First-principles data

Calculations on CoFeNi2 [P4mm] with DFT (PBE) yield a mean density of states in a window of roughly ±0.2 eV centred on E_F of 0.999 states/eV per atom, an average v_F of 2.866 10⁵ m/s, a spin polarization near E_F of -66.05 % and a largest single-site spin moment (m_max) of 2.612 Bohr magnetons.